Simulation summary

crystal & space group & system & theory & remark & result \\
\hline
NaSbO₂ (sodium metaantimonite) & C2/c, No. 15 & (110)-oriented surface, thickness t = 9.2 Å & WC & - & ionization energy 4.04 eV \\
ScInN₂ & P4/mmm, No. 123 & - & WC & - & average volume per atom 12.1 Å3/atom \\
ZrSnTe₄ & - & V_Sn⁰ in a sheet, supercell size: 36 atoms, reference: pure elements & DFT (PBE) & - & defect formation enthalpy ΔHf 1.30 eV \\
In₃Al₃As₅Sb & Cm, No. 8 & V_As⁰ (next to 2 Al and 2 In), calculated in a cell of 36 atoms & HSEsol & - & largest atomic spin magnetic moment 0.028 Bohr magnetons \\
WNbTe₄ & - & V_Te⁰ (next to 1 Nb and 2 W) in a sheet, calculated in a cell of 36 atoms & DFT (r2SCAN) & - & height difference Δz between the highest and lowest atoms 4.140 Å; average outward relaxation of the first-neighbor shell around the defect -0.304 Å; largest atomic shift in the host crystal 0.491 Å \\
1T-platinum(IV) selenide & P3̄m1, No. 164 & freestanding sheet, layer number N = 1 & r²SCAN+SOC & doubtful: it includes the strain energy of another functional's geometry & enthalpy of formation -0.43 eV per atom \\
BeGeAs₂ & R3m, No. 160 & (112̄0)-oriented surface, thickness t = 5.7 Å & DFT (LDA) & - & work function 5.50 eV \\
alpha-calcium dihydride & - & Lu_Ca, 1 of 8 replaced & PW91 & doubtful & net μ_spin per cell 0.137 Bohr magnetons; largest atomic spin magnetic moment 0.014 Bohr magnetons \\